r²SCAN+rVV10 gives Pm-3m HoRh(110) on Fm-3m CaS(100) (remark: this method failed a lab check: work of separation) a W_sep of 0.909 J/m2.
r²SCAN gives Bi2Re3O12 [No. 123] a crystallographic density D_x of 8.73 g/cm³, an energy above the lowest-energy combination of other phases of 5 meV per atom, a cohesive energy per atom of 5.25 eV/atom and an electronic DOS g(E_F) of 0.21 per eV per atom.